{"formula": "Ag2CdGeS4", "sg": "#33", "xc": "r²SCAN", "remark": "without LO-TO splitting", "top optical phonon [cm-1]": 398}